Calculated properties

Crystal; System; Functional; Remark; Result
gaseous WH2Cl2; name: dichlorodihydridotungsten; ωB97X-D3(BJ); -; "Hirshfeld charge on the W atom 0.44 e; Hirshfeld charge on each H atom -0.09 e; Hirshfeld charge on each Cl atom -0.13 e; Hirshfeld spin population on the W atom 1.72; Hirshfeld spin population on each H atom 0.03; Hirshfeld spin population on each Cl atom 0.11"
bare Si(100), with buckled dimers (p(2×2)); "C atom (bonded to 3 F and C; one of 2 alike) of intact adsorbed hexafluoroacetylacetone (enol), coverage 0.85 per nm²"; r²SCAN ΔSCF on r²SCAN+rVV10 geometries; "its lab check passed, but had no case like this; less sure, as electrons probably drifted into a level that the hole pulls down"; core-level C 1s binding energy (from the vacuum level of the adsorbate-free surface, calibrated to one measured line) 297.21 eV